| Crystal | Case | Method | Remark | Surface energy (mean of both faces, relative to the crystal and free NH3 at 0 K) [J/m^2] | E$_{rel}$ w.r.t. monoclinic P21/c bulk and NH$_3$(g) at 0 K [meV per cation] | Reaction energy per NH$_3$ taken up by the bare film (negative if exothermic) [eV] | E − E$_{min}$ (E$_{min}$: lowest energy found for this film) [meV per cation] |
|---|---|---|---|---|---|---|---|
| substrate-free ZrO$_2$ film 5 cation layers thick, cut parallel to the (101) plane of the tetragonal P42/nmc crystal | indexed on a 3.6 × 3.6 × 5.2 Å cell, with 3 NH3 taken up on each face per 45 Å² cell | r2SCAN+rVV10 | not checked against measurements; it may have no barrier to the lower form; only metastable | 0.45 | 189.6 | -0.953 | 3 |